* trigonal ordered MoS$_{0.5}$Te$_{1.5}$ (P$\bar{3}$m1), ordered, space group P3m1, 14% unlike pairs: PBE0 (remark: doubtful: it includes the strain energy of another functional's geometry) energy relative to the P3m1 order with 22% unlike pairs 4.457 meV/atom